First-principles data

orthorhombic YCoIn2 (Cmcm); HISS; volume 20 A^3/atom
rhombohedral LaPdAs2 (R-3m); DFT (PBEsol); direction-averaged ρλ 18.67 10⁻¹⁶ Ω m²; ab-plane ρ × λ 14.54 10⁻¹⁶ Ω m²; ρ0λ along c 43.10 10⁻¹⁶ Ω m²; polycrystalline Poisson's ratio ν (Hill average) 0.368; polycrystalline longitudinal sound velocity 4.146 km s⁻¹; transverse sound velocity vt of the polycrystalline aggregate 1.892 km s⁻¹